GGA-PBEsol gives CN2Zn (110) (I-42d) (12.4-Å-thick slab) a surface energy per unit area of 0.4 J m⁻².
r²SCAN predicts that vanadium incorporated on the Ta sublattice in A15 SnTa3 (1 out of 24) has a cell length a of 5.280 Å, an average distance from the dopant site to its 14 nearest neighbors of 3.054 Å and a ΔV_atom/V_atom of -0.702 %.
GGA-PBEsol predicts that Ba2Na2O2S4U (P-1) has a cell length a of 6.322 Å, a b of 6.692 Å and a unit-cell parameter c of 6.738 Å.
GAM predicts that Nb incorporated on the Ti sublattice in NTi2Zr (Cmmm) (1 out of 18) has a density of electronic states g(E) within roughly 0.4 eV on either side of the Fermi level of 0.576 states/eV per atom.
r2SCAN+rVV10 predicts that a neutral Sb-on-Pt antisite (site 1 of 3) in Ba2Pt4Ga3Sb (C222) (30-atom cell, from the pure elements) (remark: doubtful: it includes the strain energy of another functional's geometry) has a formation energy E_f of 0.8 eV.
GGA-PBEsol gives Co2Ga3Ni (10-10) (P-3m1) (7.0-Å-thick slab) a ⟨dNN⟩ of 2.364 Å, a slab thickness between the outermost nuclei of 5.858 Å and a shortest nearest-neighbor distance of 2.307 Å.
optB86b-vdW gives a neutral Na monovacancy (site 1 of 3) in MnNa2Se4Si (P-4) (cell size N_atoms = 32) a cell spin magnetic moment of 0.999 μB and a maximum spin magnetic moment on a single atom of 4.203 μB.
LDA gives a neutral Te monovacancy (site 1 of 3) in MgSn4Te5 (C2/m) (30-atom supercell, referenced to the pure elements) a formation energy E_f of 2.2 eV.
HSE gives Au incorporated on the Ru sublattice in AgCRuSc2 (P4/mmm) (1 out of 6) a substitution energy E_sub of 0.7 eV.
MS0 gives Ag substituting for Mg (8-fold site) in Mg4Sc5Au (P4/mmm) (1 in 16) (remark: doubtful: it includes the strain energy of another functional's geometry) a substitution energy E_sub of -0.6 eV.
r²SCAN predicts that CuMgP (11-20) (P6_3mc) (11.8-Å-thick slab) has an ionization potential of 3.8 eV.
r2SCAN+D3(BJ)-ATM+SOC gives Au5CaMg (I-4m2) a density of electronic states g(E) within roughly 0.4 eV on either side of the Fermi level of 0.334 states/eV per atom.